Calculated properties

We ran r2SCAN meta-GGA on the Be–vacancy pair in cubic diamond (C) (remark: Be_C–v_C(-3) may not be converged) and found that its binding energy ((Be_C-V_C)′′′ formed from Be_C′′ + V_C′, positive = bound) is 1.06 eV.
When a H interstitial defect paired with substitutional Sr on the La site in hexagonal La2O3 (P-3m1) is calculated with PBE0 (remark: the host may rearrange around Sr_La–H_i(+1)), the binding energy ((Sr_La-H_i)^• formed from Sr_La^× + H_i^•, positive = bound) is 0.37 eV.
We ran r2SCAN meta-GGA on a Sc-site vacancy paired with substitutional Mg on the Sc site in cubic Sc2O3 (Ia-3) and found that its binding energy ((Mg_Sc-V_Sc)′ formed from Mg_Sc′ + V_Sc^×, positive = bound) is 0.29 eV.
We ran HSE06 hybrid DFT on substitutional Te on the As site paired with substitutional Be on the Ga site in CuAu-type InGaAs2 (modeled as an ordered alloy) and found that its binding energy (Fermi energy at the valence band edge, positive = bound) is 0.44 eV, its binding energy (Fermi energy at mid-gap, positive = bound) is 0.44 eV, its binding energy (Fermi energy at the conduction band edge, positive = bound) is 0.44 eV and its binding energy (neutral defects, positive = bound) is 1.07 eV.